At the RPBE level, helium interstitial at an ⟨a⟩ edge dislocation with (0001) glide plane in cobalt (P6₃/mmc) (b = 1/3⟨11-20⟩, line direction ⟨1-100⟩, slip plane (0001), one defect per 8.7 Å of dislocation line) shows a He nearest-neighbour distance in bulk of 1.72 Å, a q_Löwdin(He), bulk of 0.12 e and a Hirshfeld moment on the He atom in the bulk crystal of 0.01 μ_B.

At the PBEsol level, He interstitial at the 1/2⟨111⟩ edge dislocation in tantalum (Im-3m) (dislocation with b = 1/2⟨111⟩ lying along ⟨112⟩ in the (110) slip plane, defect–image distance 8.0 Å along the line) shows a He nearest-neighbour distance in bulk of 1.99 Å and a q_Löwdin(He), bulk of 0.26 e.

At the r2SCAN level, He interstitial at the (111) intrinsic stacking fault in platinum (Fm-3m) shows a distance between helium and its closest atom at the energetically most favorable site in the fault of 2.012 Å, a Q_Bader(He), far from the fault of -0.10 e and a distance between He and its closest neighboring atom, far from the fault of 2.131 Å.